{"formula": "Rh5Ni", "sg": "P4/mmm", "case": "at 4 GPa", "xc": "DFT-PBEsol", "cell volume per atom [Å³ per atom]": 12.8}
{"formula": "YPd2As2", "sg": "P-3m1", "xc": "LAK", "cell volume per atom [Å³ per atom]": 20.6}
{"formula": "Y3PdHg2", "sg": "P-3m1", "xc": "DFT-PBEsol", "cell volume per atom [Å³ per atom]": 23.3}
{"formula": "PbZn4SeTe4", "sg": "I4/mmm", "xc": "PET-MAD-S 1.6 (machine-learned potential)", "cell volume per atom [Å³ per atom]": 24.9}
{"formula": "Y2O", "sg": "P6_3mc", "xc": "MACE-MPA-0 (machine-learned potential)", "cell volume per atom [Å³ per atom]": 20.6}
{"formula": "MgMnNi4Au2N2", "sg": "I4/mmm", "case": "-3% biaxial strain in the (100) plane", "xc": "DFT-PBEsol", "remark": "not the ground state", "cell volume per atom [Å³ per atom]": 11.1}
{"formula": "Ca2O2Cl3", "sg": "C2/m", "xc": "DFT (r2SCAN)", "cell volume per atom [Å³ per atom]": 21.9}
{"formula": "Cd5S2Te3", "sg": "Imm2", "xc": "PET-OMat-S+D3(BJ) (machine-learned potential)", "cell volume per atom [Å³ per atom]": 30.5}